First-principles data

* Zr3Sn [#221]: PBEsol near-Fermi-level density of states (DOS, window half-width ≈ 0.4 eV) 1.215 states/eV per atom